First-principles data

Task: estimate the HISS result for Pb₂Fe₂OS₂F₂ (#139).
Answer: largest local spin magnetic moment μ_spin 3.506 μB

Task: estimate the DFT-HSE06 result for Al₂S₂Se (#9).
Answer: effective mass of electrons 0.30 m0

Task: estimate the DFT-HSE06 result for Y₃Mg₂Al (#123) (remark: doubtful: it includes the strain energy of another functional's geometry).
Answer: enthalpy of formation -0.27 eV per atom

Task: estimate the DFT-r2SCAN result for Mg₅Y₃ (#139).
Answer: ρ_calc 3.075 g/cm^3, mean NN distance 3.196 Å, cell length a 5.236 Å, c lattice constant 15.29 Å and mean distance between the Y site and its first-shell neighbors 3.425 Å